1. MoB2 (Pmmn): hybrid DFT (HSE06) ΔHf -0.37 eV per atom; vs experiment: MoB2 (phase not stated): formation enthalpy = -23 kcal/mol (298 K)
2. La2Ag3Ga (Cm): PET-OMat-S (machine-learned potential) ΔHf -0.41 eV per atom
3. orthorhombic BaSiO3 (P212121, #19): DFT (LDA) (remark: doubtful: it includes the strain energy of another functional's geometry) ΔHf -3.24 eV per atom; vs experiment: formation enthalpy = -1623.6 kJ/mol (298 K)
4. rhombohedral Hg2Zn3S2Se3 (R3m, #160): r2SCAN+rVV10 ΔHf -0.60 eV per atom
5. hexagonal NaICl2 (P63/mmc, #194): PET-OMAD-S+D3(BJ) (machine-learned potential) ΔHf -1.18 eV per atom
6. orthorhombic BaLaAgS3 (Cmcm, #63): hybrid DFT (HSE06) ΔHf -1.88 eV per atom
7. monoclinic Ca2Sn3O8 (C2/m, #12): r2SCAN+D3(BJ)-ATM ΔHf -2.38 eV per atom
8. cubic MgIrCuAl (F-43m, #216): hybrid DFT (HSE06) ΔHf -0.52 eV per atom
9. hexagonal LaAg3Zn2 (P6/mmm, #191): hybrid DFT (HSE06) ΔHf -0.24 eV per atom
10. tetragonal AuAlTe2 (I-42d, #122): vdW-DF2 ΔHf -0.38 eV per atom
11. Zr3CoZn2 (P4/mmm): r2SCAN+rVV10 (remark: not the ground state; doubtful) ΔHf -0.25 eV per atom
12. tetragonal ZrAuGa2 (P4/mmm, #123): PET-OMat-S (machine-learned potential) ΔHf -0.54 eV per atom
13. monoclinic SrP (C2/m, #12): AM05 (remark: doubtful: it includes the strain energy of another functional's geometry) ΔHf -0.83 eV per atom
14. Zr2ZnN (P63/mmc): revTPSS (remark: doubtful: it includes the strain energy of another functional's geometry) ΔHf -1.01 eV per atom
15. CsAcS2 (P63/mmc): DFT (LDA) ΔHf -2.00 eV per atom
16. tetragonal MgZr2Ti (P4/mmm, #123): hybrid DFT (HSE06) ΔHf 0.00 eV per atom
17. cubic NbW3 (Fm-3m, #225): vdW-DF2 ΔHf -0.07 eV per atom
18. orthorhombic Sc4Sb3Se (Pmm2, #25): DFT (PBEsol) ΔHf -1.14 eV per atom
19. orthorhombic NbPd2 (Immm, #71): DFT (LDA) ΔHf -0.48 eV per atom
20. Be2GeSiAs4 (I-4): DFT (PBEsol) ΔHf -0.18 eV per atom
21. Lu3CuO6 (P-1): hybrid DFT (HSE06) ΔHf -2.85 eV per atom
22. orthorhombic CoCu7 (Fmmm, #69): DFT (LDA) (remark: doubtful: it includes the strain energy of another functional's geometry) ΔHf 0.10 eV per atom
23. monoclinic CaZn2Ga2N4 (Cm, #8): DFT (r2SCAN) ΔHf -0.49 eV per atom
24. rhombohedral C7Si (R3m, #160): hybrid DFT (HSE06) ΔHf 0.36 eV per atom